Computed values

r2SCAN+D3(BJ) predicts that ZnTa2O6 (space group C2/m, No. 12) (remark: without LO-TO splitting) has a highest-frequency Γ mode without LO–TO splitting of 877 cm⁻¹. PET-OMat-S (machine-learned potential) predicts that NaLiSe (space group F-43m, No. 216) (remark: without LO-TO splitting) has a highest-frequency Γ mode without LO–TO splitting of 232 cm⁻¹.